Computed values

DFT (r2SCAN) run on amorphous phase of In-Ga-Zn-O with 1:3:6 cation stoichiometry, O atom (bonded to 1 In and 2 Zn; 2.74 Å from the defect) at an O vacancy (charge +2; the missing O was bonded to 4 Zn; nearest metals Zn at 2.1 Å, Zn at 2.6 Å, Zn at 2.8 Å, Zn at 2.9 Å and Ga at 3.5 Å) (remark: not checked against measurements; a learned potential made the glass; without the cell's charged background, about 0.2 eV higher per unit of positive charge; with the core hole its sign may differ) finished: initial-state O 1s binding energy relative to the average for oxygen in the defect-free film = 0.05 eV, O 1s binding energy shift in the initial-state approximation, relative to the same atom without the defect = 0.71 eV
rev-vdW-DF2 run on bare Ni(111), ordered monolayer of the phosphonic acid C11H25O4P (R-PO(OH)2 → RPO3H* + ½ H2, R = 11-hydroxyundecyl), 3.21 molecules per nm², 1 per cell finished: number of gauche defects in the tails = 0 per cell, number of adsorbate–surface bonds averaged over the molecules = 2 per molecule, average O(molecule)–Ni(surface) bond distance = 1.97 Å
harmonic transition-state theory on optB88-vdW//rev-vdW-DF2 run on *Mo(NH3)P(PF3)4 → *Mo(NH3)P(PF3)3 + *PF3 on β-Mo2N(001) (Mo/N-terminated) (remark: the same calculation in rev-vdW-DF2 missed its lab check on barriers) finished: log10 of the forward rate coefficient in s⁻¹ at 200 °C = 5.8, log10 of the forward rate coefficient in s⁻¹ at 300 °C = 7.3, log10 of the forward rate coefficient in s⁻¹ at 400 °C = 8.3, log10 of the reverse rate coefficient in s⁻¹ per surface site at 300 °C, for unit coverages of the reacting species = -0.4
LDA on r2SCAN+rVV10 geometries run on shorted MIM structure with TiC(001) plates and a (001)-oriented P4mm PbZr0.5Ti0.5O3 insulator, 17 cation planes thick, ending in (Zr,Ti)O2, ordered alloy, rock-salt TiC strained to fit the film, abrupt single-domain model (remark: the same calculation in r2SCAN+rVV10 missed its lab check; the electrode is strained by up to 7.7%; carriers spilled into the film in r2SCAN+rVV10, so barriers and fields reflect a pinned band edge, not the interface; includes any change in the interface's bonding) finished: electron barrier with polarization pointing away from the electrode minus that with it pointing toward the electrode = 1.05 eV
rev-vdW-DF2 run on Sc(acac)3 adsorbed on Al/Sc-terminated Al3Sc(111) precovered with 2.5 CH3CH(CH2)CH3 per nm², 2.03 nm² cell, acac: acetylacetonate finished: q_ads (Bader) = -3.24 e, adsorbate-induced work function change = -0.72 eV, highest harmonic vibrational frequency of the adsorbate = 3116 cm^-1
HSE06 (partly with r2SCAN force constants) + T-matrix and Boltzmann transport run on beta-Si3N4 (space group P63/m), interstitial Zn, neutral, averaged over directions (remark: the same calculation in r2SCAN missed its lab check; this method makes the pure crystal's conductivity far too high; rough, as an atom is too loosely held to be harmonic) finished: κL at 300 K with 1 × 10¹⁷ defects/cm³ = 204 W/(m K), phonon heat conductivity for 1 × 10¹⁸ defects per cubic centimetre at 300 K = 202 W/(m K), κL at 300 K with 1 × 10¹⁹ defects/cm³ = 184 W/(m K), phononic thermal conductivity at 300 K with 1 × 10²⁰ defects per cubic centimeter = 117 W/(m K), phonon heat conductivity for 1 × 10²¹ defects per cubic centimeter at 300 K = 45.0 W/(m K)
PBEsol on HSE06 geometries run on 3C-GaP, complex formed by a Si-for-Ga substitution and a P-site vacancy, charge +1, spin 1/2, about Cs symmetry, nucleus: P with 4 Ga at 2.35 to 2.38 Å, 5.89 Å from the atom with the most spin, mean of 2 alike (remark: this charge is never the stable one) finished: Voronoi spin population of the atom = 0.041 electrons
BEEF-vdW + harmonic transition-state theory on rescaled rev-vdW-DF2 geometries and vibrations run on F diffusion into the Ir(111) surface, the most weakly bound atom of an adsorbed layer of 5.2 F atoms/nm² (3 per cell), with the others left on the surface, from its most stable site on the surface to that 2.15 to 4.3 Å deep (remark: not checked against measurements; metastable, as a structure with another adatom moved lies lower; rough, as the saddle is mainly a motion of other atoms; the saddle leads to a state with a displaced host atom; the saddle leads to a state with another adatom moved) finished: log₁₀(k/s⁻¹) at 200 °C = -56.2, log₁₀(k/s⁻¹) at 300 °C = -44.3, log₁₀(k/s⁻¹) at 400 °C = -35.8
DD-PBE0 on HSE06 geometries run on MgO (space group Fm-3m), Ga on Mg's site next to Na on Mg's site, charge -1, spin 1/2, about C2v symmetry, nucleus: Mg with 6 O at 2.03 to 2.12 Å, 4.31 Å from the atom with the most spin, mean of 2 alike (remark: this charge is never the stable one) finished: ²⁵Mg NQCC = -4.31 MHz, Voronoi spin population of the atom = 0.009 electrons
r2SCAN+rVV10//rev-vdW-DF2 run on reaction Ni(iPr-amd)2(g) + Al(CH3CH(CH2)CH3)3(g) → NiAl(s) + 2 CH3CH(CH3)NC(CH3)NC(CH3)CH3(g) + 3 CH3C(CH2)CH3(g) + 5/2 H2(g), iPr-amd: N,N'-diisopropylacetamidinate (remark: this method missed its lab check, putting depositions too far uphill) finished: reaction energy without zero-point or thermal corrections = 2.05 eV, thermodynamic driving force as ΔG of reaction at 200 °C, each gas at 1 bar = -2.84 eV, thermodynamic driving force as ΔG of reaction at 300 °C, each gas at 1 bar = -3.70 eV, thermodynamic driving force as ΔG of reaction at 400 °C, each gas at 1 bar = -4.56 eV
G0W0@ωB97X-D3(BJ)//ωB97X-D3(BJ) run on gaseous H2NCH2CH2NH2, name: ethylenediamine finished: binding energy of occupied level 1 counted down from the HOMO, degenerate levels counted once = 9.3 eV, binding energy of occupied level 2 counted down from the HOMO, degenerate levels counted once = 9.9 eV, binding energy of occupied level 3 counted down from the HOMO, degenerate levels counted once = 12.6 eV, binding energy of occupied level 4 counted down from the HOMO, degenerate levels counted once = 13.2 eV, binding energy of occupied level 5 counted down from the HOMO, degenerate levels counted once = 13.7 eV, binding energy of occupied level 6 counted down from the HOMO, degenerate levels counted once = 15.4 eV
DD-PBE0 run on F_O in amorphous In-Zn oxide (In:Zn = 2:1), at the oxygen position bound to indium at 2.09, 2.22 and 2.25 Å and to zinc at 2.47 Å before defect formation (remark: a learned potential made the glass; not checked against measurements; one site in one model; includes a lasting rearrangement of the glass) finished: Fermi level, counted upwards from the conduction band minimum, at which the ion takes two electrons and parts into a neutral O vacancy and a distant ion (charge +1) = 0.32 eV
RPBE + harmonic transition-state theory on rescaled r2SCAN geometries and vibrations run on MoSi2 (space group I4/mmm), interstitial Cl diffusion, Cl displacing Si from its site, fast in-plane direction in (001), HCl and H2 each at 1 bar, dilute, no compound formed (remark: not checked against measurements; one saddle of the network is mostly a move of host atoms, with an assumed prefactor) finished: common logarithm of the permeability coefficient in atoms per metre per second at 100 °C = -120.6, common logarithm of the permeability coefficient in atoms per metre per second at 400 °C = -59.1, common logarithm of the permeability coefficient in atoms per metre per second at 800 °C = -30.5
ωB97X-D3(BJ) run on transition state for the gas-phase ligand-exchange reaction BBr3 + SiH2I2 → BBr2I + SiH2BrI, S = 0 pathway finished: imaginary frequency magnitude = 104 cm^-1, Σq_Hirshfeld (atoms of reactant 1) = -0.14 e
r2SCAN+rVV10//rev-vdW-DF2 run on BH3(a) → BH2(a) + H(a) on the Rh(211) surface with a preadsorbed chlorine density of 5.6 atoms/nm², periodic surface cell of 1.07 square nanometres (remark: not checked against measurements; the slab's lower magnetic state isn't used) finished: reaction energy for separately adsorbed reactants and products = -0.46 eV
r2SCAN on r2SCAN+rVV10 geometries run on clean Mo(110), adsorbed product of the step Ti(NMe2)3* → Ti(NMe2)2* + NMe2* (earlier: Ti(NMe2)4 dissociates at its bond to NMe2), adsorbate coverage of 0.89 per nm² (remark: the product may have lower forms) finished: work function of the adsorbate-covered surface = 3.05 eV
PBEsol ΔSCF on r2SCAN+rVV10 geometries run on (0001)-oriented hexagonal La2O3 with a hydroxylated surface carrying 10.0 OH sites per nm², N atom (in C6H19N3OTa; bonded to 2 C and Ta) of the adsorbed product of the step O-Ta(NMe2)4* + H2O → O-Ta(NMe2)3(OH)* + HNMe2 (earlier: Ta(NMe2)5 binds at O-H and loses NMe2 as HNMe2), adsorbate coverage of 0.83 per nm² (remark: its lab check passed, but had no case like this; one of several forms of this termination; the surface is metastable, as it has a lower form; the product may have lower forms; a little less sure, as it converged slowly) finished: N 1s core-level binding energy (CLBE, from the surface's pre-adsorption vacuum level, aligned to one measured peak) = 401.05 eV
LAK on r2SCAN geometries run on a-In-Zn-O (cation ratio In:Zn = 1:3), Zn atom (bonded to 4 O at 1.94 to 2.19 Å), defect-free, melt-quenched sample 5 (remark: such values missed their lab check; a learned potential made the glass) finished: zinc-67 quadrupolar coupling C_Q = 36.8 MHz
RPBE//r2SCAN+rVV10 run on surface-fluorinated monoclinic ZrO2(-111) (F coverage: 18.0 atoms/nm²), ligand transfer F* + AlCl2(CH3) → Cl* + AlFCl(CH3), which hands Cl to a top Zr atom (originally bonded to 5 F and 3 O), in-plane supercell area: 1.33 nm2 (remark: r2SCAN+rVV10 missed its lab check on barriers; a higher saddle may lie on the way; the barrier may be largely the molecule's release from another site; the starting site has a lower form; the surface is metastable, as it has a lower form) finished: Ea from the adsorbed state = 0.26 eV, transition state energy with respect to the separated reactants = 0.24 eV, reverse barrier from the adsorbed products = 0.06 eV
r2SCAN with HSE06 band edges run on rhombohedral YOF (space group R-3m), N-for-O substitution (remark: an unsure finite-size correction; the host's gap may be too narrow; this method missed its lab check) finished: transition level ε(4+/2+) measured from the VBM = 1.50 eV, transition level ε(4+/2+) measured down from the CBM = 5.14 eV
r2SCAN with HSE06 band edges run on bixbyite Dy2O3, Ag at an interstitial site (remark: a lower state may be missing; the guest may have taken a host atom's site; the carriers may be the host's own; a further charge may be stable) finished: lowest stable defect charge state = -1 e
DFT (r2SCAN) run on H_i defect in amorphous In-Sn-Zn oxide, cation ratio In:Sn:Zn = 1:1:1 (remark: a learned potential made the glass; the activation energy is too high, to judge by measurements on In-Ga-Zn oxides) finished: standard deviation across samples of the long-range diffusion barrier starting from the lowest-energy site, charge +1 = 0.19 eV
transition-state theory on r2SCAN+rVV10 run on amorphous SiO2 with a surface OH density of 4.1 nm⁻², reaction O-H* + SiMe4 → O-SiMe3* + CH4 (first ligand exchange), computational cell spanning 1.45 nm^2 (remark: this method missed its lab check on barriers; one patch of a glass that a learned potential made; the reference surface relaxed to a lower form) finished: decadic logarithm of the rate of passage over the barrier (s⁻¹ per empty site) starting from gas at 1 Torr and 100 °C = -11.8, decadic logarithm of the rate of passage over the barrier (s⁻¹ per empty site) starting from gas at 1 Torr and 200 °C = -8.9, decadic logarithm of the rate of passage over the barrier (s⁻¹ per empty site) starting from gas at 1 Torr and 300 °C = -7.0, decadic logarithm of the rate of passage over the barrier (s⁻¹ per empty site) starting from gas at 1 Torr and 400 °C = -5.6, log10(kf/s⁻¹) at 100 °C starting from the adsorbed pre-reaction complex = -7.6, log10(kf/s⁻¹) at 200 °C starting from the adsorbed pre-reaction complex = -3.2
r2SCAN molecular dynamics run on Si(111), with one H on each top Si atom, then modified (added HF: 1.7 per nm²), recoil ejection of F from the surface, kick along the outward normal to the F atom, which has 1 F-Si bond to the surface and lies 0.10 Å below the highest atom, 1.15 nm² cell at 0 K, one trajectory after a recoil of 4.324 eV, the departing fragment being the kicked atoms with any ligands that hung on them, less any that have broken away (remark: may be off, as the trajectory didn't conserve energy well) finished: surface-normal kinetic energy of the escaping fragment at 8.28 fs = 3.56 eV, surface-normal kinetic energy of the escaping fragment at 17.27 fs = 2.01 eV, surface-normal kinetic energy of the escaping fragment at 35.27 fs = 0.16 eV, surface-normal kinetic energy of the escaping fragment at 56.27 fs = 0.85 eV, surface-normal kinetic energy of the escaping fragment at 101.27 fs = 0.29 eV, surface-normal kinetic energy of the escaping fragment at 218.27 fs = 0.07 eV
DFT (r2SCAN) run on amorphous phase of In-Ga-Zn-O with 1:3:2 cation stoichiometry, O atom (neighbours Ga at 1.85 Å (which has 4 O), Zn at 1.88 Å (4 O), Ga at 1.92 Å (4 O)), defect-free, melt-quenched sample 8 (remark: not checked against measurements; a learned potential made the glass) finished: initial-state O 1s binding energy relative to the average for oxygen in the defect-free film = 0.20 eV
r2SCAN + Kubo-Greenwood on PBEsol geometries run on NiSi2 (space group Fm-3m), Cu randomly substituted for Si, c = 12.1/100 per lattice site, or 18% relative to Si sites only, static ions, directional average (remark: over 15% unsure, as the sampled cells differ) finished: residual resistivity ρ0 = 47.6 μΩ·cm, concentration-normalised residual resistivity of the defects = 3.9 μΩ cm per % of sites
TASK run on a regular Ge-Ge bond with added F near the interface of GeO2 on Ge(001), 1.1 Å into the Ge from interface 1 (remark: one site in one model; a metastable level in HSE06; the same calculation in HSE06 missed its lab check) finished: ε(+1/0) − E_VBM, Ge = 0.29 eV
ωB97X-D3(BJ) run on gas-phase insertion Mo((CH3)3CN)2Cl2 + SiH2 → Mo((CH3)3CN)2(SiH2Cl)Cl finished: Mo···Cl distance for the cleaved bond in the product = 3.74 Å, Mayer bond order of the broken Mo-Cl bond in the product = 0.04, Mo-Si distance in the product (new bond) = 2.48 Å, Mayer bond index for the Mo-Si bond formed in the product = 0.93, Si-Cl distance in the product (new bond) = 2.08 Å, Mayer bond index for the Si-Cl bond formed in the product = 1.06
LAK on r2SCAN geometries run on amorphous phase of In-Ga-Zn-O with 1:4:1 cation stoichiometry, Ga atom (bonded to 5 O at 1.89 to 2.08 Å), defect-free, melt-quenched sample 6 (remark: such values missed their lab check; a learned potential made the glass; the sign means little, as η is near 1) finished: gallium-71 quadrupolar coupling C_Q = 10.4 MHz
LDA on r2SCAN+rVV10 geometries run on orthorhombic (Pca2_1) Hf0.5Zr0.5O2(001) ferroelectric capacitor with O-terminated RuO2(100) electrodes at zero bias, 8 cation planes thick, ordered alloy, rutile RuO2 strained to fit the film, abrupt single-domain model, polarization counted from cubic fluorite, with 1/2 O removed and 1/2 F added for each outermost cation at its top interface, polarized toward the top interface (remark: the same calculation in HSE06 missed its lab check; an electrode reconstructed) finished: electron barrier height for polarization directed away from the interface = 3.07 eV, electron barrier height for polarization directed toward the interface = 1.82 eV, hole Schottky barrier height with polarization pointing away from the interface = 0.91 eV, hole Schottky barrier height with polarization pointing toward the interface = 2.16 eV
r2SCAN ΔSCF run on monoclinic ZrO2(010) between TiN(001) electrodes with 5.5 more O per nm², added Mg atom (bonded to 5 O at 1.99 to 2.19 Å; 3.2 Å into the monoclinic ZrO2(010) from the electrode's outer plane) at Mg on Zr's site (3.2 Å into the monoclinic ZrO2(010) from the electrode's outer plane) in a stack (remark: atoms' shifts narrowly missed their lab check; one small model of the interface; includes a wider rearrangement of the stack; the oxide's binding energies are probably too high) finished: Mg 2p BE (vs. EF, calibrated to one measured line) = 50.00 eV
hybrid DFT (HSE06) run on HfZrO4 (space group Pc), Al on Zr's site next to W on Hf's site, polar orthorhombic phase, Hf and Zr in alternate (001) planes, charge 0, spin 1/2, about C1 symmetry, nucleus: Hf with 7 O at 2.06 to 2.30 Å, 3.44 Å from the atom with the most spin finished: Voronoi spin population of the atom = 0.004 electrons, d contribution to the site's PAW-sphere spin magnetisation = 0.002 electrons